Computed values

Formula  Space group  Method  Remark  Mixing enthalpy with respect to R$\bar{3}$m Pt$_3$NiS$_8$ and R$\bar{3}$m Pd$_3$NiS$_8$ [meV per atom]
NiPd$_2$PtS$_8$  C2/m, no. 12  N12  doubtful: it includes the strain energy of another functional's geometry  -0.465